Calculated properties

1. a-HfO2 with a surface OH coverage of 6.7 per nm², reaction O-H* + Hf(NMe2)4 → O-Hf(NMe2)3* + HNMe2 (Hf(NMe2)4 = tetrakis(dimethylamido)hafnium) at a full inhibitor layer of 1-octanethiol (bound by OctSH + OH* → C8H17S* + H2O; 4.2 per nm²), 1.19 nm² of surface per supercell: rev-vdW-DF2//r2SCAN+rVV10 (remark: not checked against measurements; from a constrained structure, not a true saddle; one patch of a glass that a learned potential made) saddle-point energy relative to the isolated reactants 4.79 eV, reaction barrier from the adsorbed state 5.37 eV, ΔETS = ETS(with inhibitor) − ETS(without inhibitor), best site on each surface 6.46 eV
2. a-SiO2 with a surface OH coverage of 4.1 per nm², reaction O-[C3H9Si]* + TiI4 → O-TiI3* + [C3H9Si]I at a full inhibitor layer of (dimethylamino)trimethylsilane (bound by SiMe3(NMe2) + H* → SiC3H9* + C2H7N; 2.8 per nm²), 1.45 nm² of surface per supercell: HSE06-D3(BJ)//r2SCAN+rVV10 (remark: not checked against measurements; one patch of a glass that a learned potential made; the slab has a lower form) saddle-point energy relative to the isolated reactants 1.62 eV, reaction barrier from the adsorbed state 2.32 eV, energy of the adsorbed products relative to the separated reactants -0.02 eV, ΔE, separated reactants → separated products -0.37 eV
3. bare TiN(100), reaction CCTBA → Co2(CO)6* + C6H10* (CCTBA = dicobalt hexacarbonyl tert-butylacetylene) at a full inhibitor layer of butanethiol (bound by BuSH → C4H9S* + ½ H2; 5.6 per nm²), less one molecule per cell,, 1.78 nm² cell: rev-vdW-DF2//r2SCAN+rVV10 (remark: not checked against measurements; a surface atom is drawn up, over an unknown barrier; from a constrained structure, not a true saddle; the inhibitors move aside, over an unknown barrier; the reference layer relaxed to a lower form) saddle-point energy relative to the isolated reactants 6.48 eV
4. W(110) surface covered by half a monolayer of oxygen on triply coordinated sites in a (2×1) pattern, MoO2Cl2 adsorbed on a full inhibitor layer of (dimethylamino)trimethylsilane (bound by SiMe3(NMe2) → SiC3H9* + C2H6N*; 1.2 per nm²), 1.70 nm² of surface per supercell: rev-vdW-DF2//r2SCAN+rVV10 (remark: not checked against measurements) E_ads of the molecule (negative = bound) -1.72 eV